First-principles data

| compound | space group | method | result | measured |
|---|---|---|---|---|
| Y3Mn2CoSi3 | P4/nmm | r2SCAN | density 5.14 g/cm³; E_coh per atom 4.85 eV/atom; total DOS at the Fermi energy 0.45 per eV per atom | - |
| IrFeBa3O7 | I4mm | r2SCAN | density 7.49 g/cm³; E_coh per atom 5.31 eV/atom; total DOS at the Fermi energy 0.274 per eV per atom | - |
| SnMnO4 | Cmmm | r²SCAN+U | density 6.15 g/cm³; energy relative to competing phases 50 meV/atom | - |
| LiBO2 | P21 | r2SCAN | density 2.21 g/cm³; energy relative to competing phases 21 meV/atom; E_coh per atom 5.90 eV/atom | LiBO2 (P21/c): density 2.18 g/cm³ |